According to DFT (PBEsol), CdPb$_6$Se$_7$ (R$\bar{3}$m) has a calculated smallest direct gap of 0.234 eV.
According to DFT (PBE), NbTaLi$_2$O$_6$ (P4/m) has a calculated smallest direct gap of 2.388 eV.
At the DFT (PBEsol) level, ordered Sn$_{0.125}$Si$_{0.375}$Ge$_{0.5}$ (P$\bar{4}$3m) (biaxially strained by +1% in the (001) plane) (remark: doubtful: the gap is so narrow that the bands may be crossed or inverted) shows a calculated smallest direct gap of 0.130 eV.
At the HSE06@PBE level, barium aluminum tantalate (Ba$_2$AlTaO$_6$) (P4/mmm) (strained +3.6% in shear between [100] and [001]) shows a calculated smallest direct gap of 3.111 eV.
At the PBE0+D3(BJ) level, HfMgSc$_2$O$_6$ (R$\bar{3}$) (under 3 GPa pressure) shows a calculated smallest direct gap of 7.145 eV.
At the r²SCAN+rVV10 level, InB$_7$N$_8$ (Cm) (remark: doubtful: the gap is so narrow that the bands may be crossed or inverted) shows a calculated smallest direct gap of 0.164 eV.
According to DFT (PBE), Al4As3Sb (R3m) (at 8 GPa) has a calculated smallest direct gap of 0.994 eV.
At the HSE06@PBE level, GaIn$_2$BAs$_4$ (I$\bar{4}$) (biaxially strained by +2% in the (100) plane) shows a calculated smallest direct gap of 0.834 eV.
According to HSE06@PBE, NaZnAs (P4/nmm) has a calculated smallest direct gap of 1.271 eV.
According to HSE06@PBE, GaB$_3$N$_3$P (Pmm2) (under 2 GPa pressure) has a calculated smallest direct gap of 2.595 eV.
At the HSE06@PBE level, YLiS$_2$ (R$\bar{3}$m) shows a calculated smallest direct gap of 4.094 eV.
According to HSE06@PBE, HfSi$_2$O$_6$ (C222) (uniaxial [010] strain of -1%) has a calculated smallest direct gap of 6.886 eV.